First-principles data

| compound | system | theory | remark | initial-state chemical shift of the oxygen 1s binding energy for one atom 3.7 Å from the centre of the defect, referenced to the perfect lattice [eV] | initial-state chemical shift of the oxygen 1s binding energy for one atom 3.8 Å from the centre of the defect, referenced to the perfect lattice [eV] |
|---|---|---|---|---|---|
| zircon (ZrSiO$_{4}$) | H-vacancy pair ($\mathrm{H_{i}}$–$\mathrm{Va_{Zr}}$), charge -3 | r2SCAN | such values missed their lab check | -0.71 | -0.49 |